## periclase (magnesium oxide), Hf replacing Mg (Hf_Mg), charge 0, spin 1, about C2h symmetry, nucleus: O with 5 Mg at 2.02 to 2.18 Å and 1 Hf at 2.22 Å, 2.22 Å from the atom with the most spin, mean of 2 alike
hybrid DFT (HSE06) results
net p-electron spin within the atom's projector augmented-wave sphere: 0.026 electrons

## boron nitride in F4̄3m, cubic, Mn replacing B (Mn_B), charge -1, spin 5/2, about Td symmetry, nucleus: N with 3 B at 1.50 Å and 1 Mn at 1.86 Å, 1.86 Å from the atom with the most spin, mean of 4 alike
hybrid DFT (HSE06) results
net p-electron spin within the atom's projector augmented-wave sphere: 0.032 electrons

## alpha-alumina in R3̄c, rhombohedral, Na replacing Al (Na_Al), charge 0, spin 1, about C1 symmetry, nucleus: O with 4 Al at 1.87 to 2.03 Å, 2.18 Å from the atom with the most spin
hybrid DFT (HSE06) results
net p-electron spin within the atom's projector augmented-wave sphere: 0.240 electrons

## wurtzite aluminum nitride, Zr–N defect pair (Zr_Al–Nᵢ), charge +1, spin 1/2, about C1 symmetry, nucleus: N with 4 Al at 1.86 to 1.91 Å, 2.79 Å from the atom with the most spin
hybrid DFT (HSE06) results
net p-electron spin within the atom's projector augmented-wave sphere: 0.021 electrons

## monoclinic HfO2 in P21/c, Si on Hf's site next to W on Hf's site, charge -2, spin 1, about C1 symmetry, nucleus: O with 3 Hf at 2.04 to 2.15 Å, 2.76 Å from the atom with the most spin
hybrid DFT (HSE06) results
remark: may be spin-contaminated
net p-electron spin within the atom's projector augmented-wave sphere: 0.021 electrons

## cubic Y2O3 in Ia-3, Al on Y's site next to Zr on Y's site, charge 0, spin 1/2, on the Y site with 6 O at a mean 2.28 Å and the Y site with 6 O at a mean 2.28 Å, about C1 symmetry, nucleus: O with 4 Y at 2.23 to 2.29 Å, 2.27 Å from the atom with the most spin
hybrid DFT (HSE06) results
net p-electron spin within the atom's projector augmented-wave sphere: 0.014 electrons

## zircon-type hafnium silicate, P–Ti defect pair (P_Si–Ti_Hf), charge -1, spin 1, about Cs symmetry, nucleus: O with 1 P at 1.51 Å and 1 Hf at 2.13 Å, 2.73 Å from the atom with the most spin
hybrid DFT (HSE06) results
net p-electron spin within the atom's projector augmented-wave sphere: 0.007 electrons

## rutile GeO2 in P42/mnm, vanadium (V, which isn't a vacancy) on Ge's site, charge -1, spin 1, about D2h symmetry, nucleus: O with 2 Ge at 1.84 Å and 1 V at 1.97 Å, 1.97 Å from the atom with the most spin, mean of 2 alike
hybrid DFT (HSE06) results
net p-electron spin within the atom's projector augmented-wave sphere: -0.013 electrons

## monoclinic zirconia, Ti–F defect pair (Ti_Zr–Fᵢ), charge -2, spin 1/2, about C1 symmetry, nucleus: O with 1 Ti at 2.00 Å and 2 Zr at 2.03 to 2.04 Å, 2.0 Å from the atom with the most spin
hybrid DFT (HSE06) results
net p-electron spin within the atom's projector augmented-wave sphere: -0.001 electrons

## hexagonal lanthanum oxide in P3̄m1, trigonal, Ti replacing La (Ti_La), charge 0, spin 1/2, about Cs symmetry, nucleus: O with 1 Ti at 1.91 Å and 3 La at 2.50 to 2.58 Å, 1.91 Å from the atom with the most spin, mean of 2 alike
hybrid DFT (HSE06) results
net p-electron spin within the atom's projector augmented-wave sphere: -0.011 electrons

## IGZO in P2/m, monoclinic, vacancy–vacancy defect pair (v_O–v_O), Ga and Zn ordered in rows, charge +1, spin 1/2, on the O site with 3 In and 1 Zn at a mean 2.12 Å and the O site with 3 In and 1 Zn at a mean 2.12 Å, about C2h symmetry, nucleus: O with 1 Ga at 1.94 Å and 3 In at 2.19 to 2.24 Å, 2.19 Å from the atom with the most spin, mean of 4 alike
hybrid DFT (HSE06) results
remark: this charge is never the stable one
net p-electron spin within the atom's projector augmented-wave sphere: 0.012 electrons

## Si2N2O in Cmc21, Al on Si's site next to B on Si's site, charge 0, spin 1, about C1 symmetry, nucleus: N with 1 B at 1.66 Å and 2 Si at 1.81 to 1.82 Å, 2.64 Å from the atom with the most spin
hybrid DFT (HSE06) results
net p-electron spin within the atom's projector augmented-wave sphere: 0.523 electrons

## anatase (titanium dioxide), N–N defect pair (N_O–N_O), charge -1, spin 1/2, about C1 symmetry, nucleus: Ti with 2 N at 1.87 to 1.96 Å and 4 O at 1.96 to 2.04 Å, 1.96 Å from the atom with the most spin
hybrid DFT (HSE06) results
remark: this charge is never the stable one
net p-electron spin within the atom's projector augmented-wave sphere: -0.003 electrons
atomic d spin population ρd (PAW sphere): -0.049 electrons

## bixbyite indium oxide, Mg–Zn defect pair (Mg_In–Zn_In), charge -1, spin 1/2, on the In site with 6 O at a mean 2.18 Å and the In site with 6 O at a mean 2.19 Å, about C1 symmetry, nucleus: O with 4 In at 2.15 to 2.25 Å, 2.71 Å from the atom with the most spin
hybrid DFT (HSE06) results
remark: this charge is never the stable one
net p-electron spin within the atom's projector augmented-wave sphere: 0.047 electrons

## wurtzite zinc oxide in P6₃mc, hexagonal, Ag–F defect pair (Ag_Zn–F_O), charge +1, spin 1/2, about Cs symmetry, nucleus: O with 4 Zn at 1.94 to 2.04 Å, 3.04 Å from the atom with the most spin
hybrid DFT (HSE06) results
net p-electron spin within the atom's projector augmented-wave sphere: 0.011 electrons

## monoclinic gallium oxide, C–vacancy defect pair (C_O–v_O), charge -1, spin 1/2, on the O site with 3 Ga at a mean 1.91 Å and the O site with 4 Ga at a mean 2.01 Å, about Cs symmetry, nucleus: O with 4 Ga at 1.89 to 2.06 Å, 1.89 Å from the atom with the most spin
hybrid DFT (HSE06) results
remark: this charge is never the stable one
net p-electron spin within the atom's projector augmented-wave sphere: 0.041 electrons